Simulation summary

In [I4/mmm] / r2SCAN+SOC + Boltzmann transport / electrical resistivity due to phonon scattering at 373 K, current along a 13.0 μΩ·cm / ρ$_{ph}$ along the c axis at 373 K 14.0 μΩ·cm / direction-averaged phonon-limited resistivity at 373 K 13.3 μΩ·cm
monoclinic HfO2 [P21/c], Cu on Hf's site, net spin 1 μB at charge 0 and 2 μB at charge -1, in a metastable form at charge -1 / HISS (remark: the same atoms are lower as another defect) / total mass-weighted distortion ΔQ (0/-1) 2.30 amu^½ Å / max. atomic displacement, 0/-1 0.18 Å
amorphous InGaZnO$_4$ with a low mass density of 4.75 g cm⁻³, In atom (bonded to 5 O; 2.88 Å from the defect) at an O vacancy (charge +2; the missing O was bonded to 3 In; nearest metals In at 2.4 Å, In at 2.6 Å, In at 2.9 Å, Zn at 3.1 Å and In at 4.0 Å) / LAK on r2SCAN geometries (remark: such values missed their lab check, which had only other elements; a learned potential made the glass) / nuclear quadrupole interaction constant C_Q(¹¹⁵In) 406 MHz
H:Si$_{0.5}$Ge$_{0.5}$(100)-(2×1) with both atoms of every dimer singly H-terminated, O atom (in C2H5O2; bonded to C, and to Si of the surface) of reacted acetic acid (turned into C2H5O2 (with H from the slab, on Si)), adsorbate coverage of 0.82 per nm² / PBEsol ΔSCF on r2SCAN+rVV10 geometries (remark: one random arrangement of the alloy; other products may be lower) / O 1s core-electron binding energy (CEBE) from the adsorbate-free substrate's vacuum level on a scale anchored to one measured line 536.46 eV
Sc-doped antipolar orthorhombic Pbca Hf$_{0.5}$Zr$_{0.5}$O$_2$ with 6.25% Sc on the cation sites and 1.56% charge-compensating O vacancies on the O sites, lattice-matched to the polar phase's (001) plane under +3% biaxial strain, own minimum-energy orientation, cation disorder from a single Hf$_{15}$Zr$_{15}$Sc$_2$O$_{63}$ SQS / DFT-PBEsol (remark: not checked against measurements) / min(a$_{pc}$, b$_{pc}$, c$_{pc}$) 4.890 Å / intermediate pseudocubic lattice parameter 5.185 Å / length of the longest pseudocubic cell edge 5.390 Å
β-Si$_3$N$_4$, Pt interstitial defect, charge -1, spin 1/2, about C3h symmetry, nucleus: N with 3 Si at 1.73 to 1.74 Å, 5.99 Å from the atom with the most spin, mean of 6 alike / r2SCAN on HSE06 geometries (remark: this charge is never the stable one; in a test radical the isotropic part was over 25% off the all-electron value) / isotropic part of the nitrogen-14 hyperfine tensor 0.87 MHz / ¹⁴N anisotropic hyperfine constant b (A∥ = a + 2b) 0.09 MHz
Cu substituting for one Pd atom in the first layer of the Pd(100) surface / r2SCAN+rVV10 on rescaled rev-vdW-DF2 geometries (remark: the same calculation in rev-vdW-DF2 missed its lab check on pure metals) / formation energy of substitutional Cu on the Pd site (referenced to the elemental solids) -0.12 eV / segregation energy E$_{seg}$ with respect to the same type of site at a depth of 3.9 Å (negative if this site is favoured) 0.16 eV
amorphous phase of In-Ga-Zn-O with 2:1:3 cation stoichiometry, In atom (neighbours O at 2.07, 2.09 and 2.12 Å; nearest metal In at 3.22 Å; 1.4 Å from the defect) with the most spin in its sphere at an O vacancy (charge +1; the missing O was bonded to 1 In and 2 Zn; nearest metals In at 1.4 Å, Zn at 2.5 Å, Zn at 2.8 Å, In at 3.0 Å and Zn at 3.2 Å) / DFT-r2SCAN (remark: not checked against measurements; a learned potential made the glass; this method's Ga and In couplings were 30 to 70% too small in two measured radicals; the isotropic part lacks core polarization; this form is never the stable one in HSE06) / isotropic hyperfine constant A$_{iso}$ of ¹¹⁵In 3969 MHz / A$_{min}$(¹¹⁵In) (hyperfine principal value of smallest magnitude) 3875 MHz / intermediate-magnitude principal value of the ¹¹⁵In hyperfine tensor 3878 MHz / ¹¹⁵In hyperfine interaction along the principal axis of strongest coupling 4153 MHz
Ti(OMe)4 adsorbed on bare cubic TaN(100), distorted, undissociated, 0.65 molecules/nm² / r2SCAN+rVV10 (remark: the thin slab distorts; the surface is metastable, as it has a lower form) / net Bader charge of the adsorbate -0.91 e / work function shift upon adsorption -0.71 eV
a 5-layer stack of MoS2 in AbA CaC AbA BcB CaC stacking, sites lettered from the bottom, anions in capitals / rev-vdW-DF2 (remark: not checked against measurements) / Δz between the facing atomic planes of layers 1 and 2 (bottom layer = 1) 3.020 Å / Δz between the facing atomic planes of layers 2 and 3 (bottom layer = 1) 3.019 Å / Δz between the facing atomic planes of layers 3 and 4 (bottom layer = 1) 3.017 Å / Δz between the facing atomic planes of layers 4 and 5 (bottom layer = 1) 3.019 Å
surface reaction Nb(CO)$_4$_ads → Nb(CO)$_3$_ads + CO_ads on NbSi$_2$(10$\bar{1}$2), Si termination / harmonic transition-state theory on r2SCAN+rVV10//rev-vdW-DF2 (remark: the same calculation in rev-vdW-DF2 missed its lab check on barriers) / 300 °C reverse rate constant per site at unit coverages, log10(k/s⁻¹) 3.6
decomposition of SiH$_2$I$_2$* to SiH$_2$I* + I* over silicon-terminated tetragonal MoSi$_2$(112) with preadsorbed oxygen (12.1 atoms/nm²), surface cell area 1.24 nm² / r2SCAN+rVV10//rev-vdW-DF2 (remark: not checked against measurements; the surface itself rearranges; the layer has a lower arrangement that the search missed; may include a further rebuilding of the surface) / ΔE$_{rxn}$ (species adsorbed separately) -0.16 eV